Calculated properties

r2SCAN+rVV10 shifted to the HSE06 gap run on NiRb3O2 (No. 136) finished: ordinary-ray index of refraction at a wavelength of 589 nm = 1.87, nc(589 nm) = 1.80
r2SCAN shifted to the HSE06 gap run on AlInS3 (No. 169) finished: ordinary-ray index of refraction at a wavelength of 589 nm = 2.37, nc(589 nm) = 2.38
r2SCAN shifted to the HSE06 gap run on InAgNa2F6 (No. 146) finished: ordinary-ray index of refraction at a wavelength of 589 nm = 1.48, nc(589 nm) = 1.47
r2SCAN+rVV10 shifted to the HSE06 gap run on CsSnBrCl2 (I4/mcm) finished: ordinary-ray index of refraction at a wavelength of 589 nm = 2.33, nc(589 nm) = 2.74
r2SCAN+rVV10 shifted to the HSE06 gap run on NaRbCsAs (No. 164) finished: ordinary-ray index of refraction at a wavelength of 589 nm = 3.04, nc(589 nm) = 2.98
r2SCAN+rVV10 shifted to the HSE06 gap run on C15H12FN3O (P21) finished: refractive index (589 nm, 29° from c) = 1.79, refractive index along the b axis at 589 nm = 1.90, n (λ = 589 nm, E at 29° to a) = 1.92
r2SCAN shifted to the HSE06 gap run on GaZn2O2N (No. 36) finished: real part of the refractive index for E ∥ a at 589 nm = 2.13, refractive index along the b axis at 589 nm = 2.14, nc(589 nm) = 2.16
r2SCAN shifted to the HSE06 gap run on Ti4La2O11 (No. 15) finished: refractive index at 589 nm nearly parallel to a* = 2.16, refractive index along the b axis at 589 nm = 2.20, refractive index (589 nm, 9° from c) = 2.22
r2SCAN+rVV10 shifted to the HSE06 gap run on C15H17NO2S (P-1) finished: principal refractive index at 589 nm (25° from b) = 1.62, n (λ = 589 nm, E at 43° to a) = 1.84, refractive index (589 nm, 40° from c) = 1.89
r2SCAN+rVV10 shifted to the HSE06 gap run on C8H9BF5NS (P-1) finished: principal refractive index at 589 nm (53° from b) = 1.55, n (λ = 589 nm, E at 33° to a) = 1.75, refractive index (589 nm, 15° from c) = 1.83
r2SCAN+rVV10 shifted to the HSE06 gap run on C17H19NO2S (No. 9) finished: n (λ = 589 nm, E at 30° to a) = 1.73, refractive index along the b axis at 589 nm = 1.74, refractive index (589 nm, 55° from c) = 2.12
r2SCAN shifted to the HSE06 gap run on ordered In0.5Al0.5N (No. 122) finished: ordinary-ray index of refraction at a wavelength of 589 nm = 2.41, nc(589 nm) = 2.37